| formula | system | method | remark | ΔEB(Ga 1s, initial state) with respect to the pristine-film Ga average [eV] | initial-state gallium 1s core-electron binding energy minus that of the same atom without the defect [eV] |
|---|---|---|---|---|---|
| amorphous oxide with a metal composition of In:Ga:Zn = 2:3:1 | Ga atom (bonded to 5 O; 3.25 Å from the defect) at an O vacancy (charge 0; the missing O was bonded to 2 In and 2 Ga; nearest metals Ga at 1.6 Å, In at 1.8 Å, In at 2.5 Å, Ga at 2.8 Å and Zn at 2.9 Å) | DFT-r2SCAN | not checked against measurements; a learned potential made the glass; with the core hole its sign may differ | 0.20 | 0.16 |
| a-GaZnO (Ga:Zn = 5:1) | Ga atom (with a share of the trapped electrons; neighbours O at 1.90, 1.93 and 2.04 Å; nearest metal Ga at 2.51 Å; 2.11 Å from the defect) at an O vacancy holding one H (charge -1; as H on metal; the missing O was bonded to 3 Ga; nearest metals Ga at 1.6 Å, Ga at 2.1 Å, Ga at 2.2 Å, Zn at 3.2 Å and Ga at 3.6 Å) | DFT-r2SCAN | not checked against measurements; a learned potential made the glass; metals trap two of the electrons; without the cell's charged background, about 0.2 eV higher per unit of positive charge; with the core hole its sign may differ | 0.24 | 0.20 |
| a-GaZnO (Ga:Zn = 2:1) | Ga atom (bonded to 4 O; 3.48 Å from the defect) at an O vacancy holding one H (charge +1; as H on metal; the missing O was bonded to 2 Ga and 1 Zn; nearest metals Ga at 1.7 Å, Zn at 3.0 Å, Ga at 3.0 Å, Ga at 3.2 Å and Ga at 3.5 Å) | DFT-r2SCAN | not checked against measurements; a learned potential made the glass; includes a lasting rearrangement of the glass; without the cell's charged background, about 0.2 eV higher per unit of positive charge; with the core hole its sign may differ | -0.04 | 0.07 |
| a-InGaO (In:Ga = 1:1) | Ga atom (bonded to 4 O; 3.07 Å from the defect) at interstitial H (charge -1; as H on metal; nearest metals Ga at 1.5 Å, In at 2.0 Å, In at 2.8 Å, Ga at 3.1 Å and In at 3.5 Å) | DFT-r2SCAN | not checked against measurements; a learned potential made the glass; usually not the lowest form at this charge; without the cell's charged background, about 0.2 eV higher per unit of positive charge; with the core hole its sign may differ | -0.32 | -0.22 |
| amorphous In-Ga-Zn oxide (In:Ga:Zn = 1:3:2) | Ga atom (bonded to 4 O; 3.17 Å from the defect) at an O vacancy holding one H (charge -1; as H on metal; the missing O was bonded to 2 Ga and 1 Zn; nearest metals Ga at 1.5 Å, Ga at 1.7 Å, Zn at 2.3 Å, Ga at 3.2 Å and Ga at 3.3 Å) | DFT-r2SCAN | not checked against measurements; a learned potential made the glass; metals trap two of the electrons, and in HSE06 such forms are almost never as stable as charge +1; without the cell's charged background, about 0.2 eV higher per unit of positive charge; with the core hole its sign may differ | -0.22 | -0.16 |
| a-InGaO (In:Ga = 1:5) | Ga atom (bonded to 5 O; 3.53 Å from the defect) at interstitial H (charge -1; as H on metal; nearest metals Ga at 1.5 Å, Ga at 2.2 Å, Ga at 2.6 Å, Ga at 3.2 Å and Ga at 3.3 Å) | DFT-r2SCAN | not checked against measurements; a learned potential made the glass; usually not the lowest form at this charge; without the cell's charged background, about 0.2 eV higher per unit of positive charge; with the core hole its sign may differ | 0.01 | 0.06 |
| a-InGaO (In:Ga = 2:1) | Ga atom (bonded to 4 O; 3.67 Å from the defect) at interstitial H (charge -1; as H on metal; nearest metals In at 1.7 Å, In at 2.7 Å, In at 2.9 Å, In at 3.3 Å and In at 3.4 Å) | DFT-r2SCAN | not checked against measurements; a learned potential made the glass; usually not the lowest form at this charge; includes a lasting rearrangement of the glass; without the cell's charged background, about 0.2 eV higher per unit of positive charge; with the core hole its sign may differ | -0.17 | -0.37 |
| amorphous In-Ga-Zn oxide (In:Ga:Zn = 1:1:2) | Ga atom (bonded to 4 O; 3.55 Å from the defect) at an O vacancy (charge +2; the missing O was bonded to 1 In and 2 Zn; nearest metals Zn at 2.0 Å, Zn at 2.4 Å, In at 2.7 Å, Ga at 3.1 Å and Ga at 3.5 Å) | DFT-r2SCAN | not checked against measurements; a learned potential made the glass; without the cell's charged background, about 0.2 eV higher per unit of positive charge; with the core hole its sign may differ | -0.18 | -0.16 |